At the DFT (r2SCAN) level, the hexagonal Zr₅Al₃C (202̄1) surface (P6₃/mcm, No. 193) shows a surface energy γ of 1.96 J/m2.
At the DFT (r2SCAN) level, the hexagonal ErHg₂ (101̄2) surface (P6/mmm, No. 191) shows a surface energy γ of 0.87 J/m2.
According to r2SCAN+rVV10, the orthorhombic ZnBeTe₂ (010) surface (Pna2₁, No. 33) has a surface energy γ of 0.45 J/m2.
According to DFT (r2SCAN), the (10-11) surface of CaGe2 (P-3m1) has a surface energy γ of 0.79 J/m2.
According to r2SCAN+rVV10, the hexagonal Sc₂OS (202̄3) surface (P6₃/mmc, No. 194) has a surface energy γ of 1.31 J/m2.
According to DFT (r2SCAN), the tetragonal Fe₂Co (116) surface (I4/mmm, No. 139) has a surface energy γ of 2.88 J/m2.
According to DFT (PBEsol), the cubic Cs₂HgCdF₆ (100) surface (Fm3̄m, No. 225) has a surface energy γ of 0.34 J/m2.
At the r2SCAN+rVV10 level, the orthorhombic ZnSb₂ (301) surface (Pna2₁, No. 33) (remark: may be polar) shows a surface energy γ of 0.58 J/m2.
According to DFT (r2SCAN), the cubic Cs₂SnI₆ (111) surface (Fm3̄m, No. 225) has a surface energy γ of 0.07 J/m2.
At the r2SCAN+rVV10 level, the (100) surface of Sr2HfTaO6 (P21/c) shows a surface energy γ of 1.52 J/m2.
At the DFT (r2SCAN) level, the tetragonal PdPtS₂ (110) surface (P4₂/m, No. 84) shows a surface energy γ of 1.05 J/m2.
At the DFT (r2SCAN) level, the (10-1) surface of Sr2BiScO6 (P21/c) shows a surface energy γ of 1.27 J/m2.